DFT results

crystal	system	method	remark	result
AlH2Br adsorbate on Al-terminated γ-TiAl (110)	-	RPBE//rev-vdW-DF2	the same calculation in rev-vdW-DF2 missed its lab check on binding energies; a bond is so stretched that an adsorbate may be little more than its pieces	harmonic free energy of adsorption at 10 Pa and 200 °C -0.28 eV; harmonic free energy of adsorption at 10 Pa and 300 °C -0.01 eV; harmonic free energy of adsorption at 10 Pa and 400 °C 0.25 eV
zircon-type hafnium silicate	defect pair of P on the Si site and interstitial H, in its lowest form at each charge	DD-r²SCAN	not checked against measurements	(0/−2) level relative to the valence band maximum 6.96 eV; pressure coefficient of the (0/-2) charge transition level with respect to the valence band edge 22 meV/GPa; pressure dependence of the (0/-2) level depth below EC, d(EC − ET)/dP 3 meV/GPa